Calculated properties

| compound | symmetry | case | functional | remark | result |
|---|---|---|---|---|---|
| Au2Ba5O8 | I4/mmm | neutral vacant oxygen site, 30-atom cell | DFT-PBEsol | - | calculated widest gap near the Fermi level 1.369 eV; calculated gap between filled and empty levels 1.369 eV |
| AlGaInN3 | P3m1 | neutral vacant aluminum site, 24-atom cell, from the pure elements | DFT-PBEsol | doubtful: the cell isn't fully relaxed | formation energy 8.48 eV |
| Ga2Sr5 | C2/c | - | PET-OMAD-S (machine-learned potential) | - | volume 38.7 Å³/atom |
| orpiment (arsenious sulfide) | - | bismuth substituting for arsenic (site 2 of 2), 1 in 16 | r2SCAN+D3(BJ) | - | lattice constant a 4.286 Å; lattice constant b 9.653 Å; lattice constant c 12.24 Å; mean distance from the doped site to its 3 nearest neighbours 2.583 Å; change in volume per atom 0.930 % |
| cadmium monosulfide (CdS) | Pmmn | arsenic substituting for sulfur (site 1 of 2), 1 in 12 | DFT-PBEsol | - | substitution energy 2.21 eV |
| W2InScO8 | P-3m1 | molybdenum substituting for tungsten, 16.7% Mo | CAM-B3LYP+SOC | - | calculated widest gap near the Fermi level 7.852 eV; calculated gap between filled and empty levels 7.852 eV |
| Zr2TiSnS8 | P2/m | N substituting for S (site 2 of 4), 1 in 16 | r2SCAN+D3(BJ) | - | lattice constant a 6.271 Å; lattice constant b 3.584 Å; lattice constant c 11.39 Å; mean distance from the doped site to its 3 nearest neighbours 2.065 Å; change in volume per atom -2.972 % |
| ZnCsAs | C2/m | (010)-oriented surface, 8.3 Å film | DFT-HSE06 | - | electron affinity 1.37 eV |
| AuK3Se2 | R-3c | neutral vacant gold site, 24-atom cell | optPBE-vdW | - | net spin moment of the cell 1.001 μB; largest spin moment on one atom 0.250 μB |
| Co4LaCaGe4 | P4/mmm | (101)-oriented surface, 11.1 Å film | r2SCAN+rVV10 | - | density of states within about 0.2 eV of the Fermi level 0.570 states/eV per atom |
| Ga3Au4Ba2Sb | C222 | calcium substituting for barium, 1 in 6 | DFT-PBEsol | - | lattice constant a 6.583 Å; lattice constant b 6.608 Å; lattice constant c 10.48 Å; mean distance from the doped site to its 18 nearest neighbours 3.533 Å; change in volume per atom -1.346 % |
| AlMg2NaSe4 | I-42m | (100)-oriented surface, 6.3 Å film | SOGGA | - | ionization potential 5.32 eV |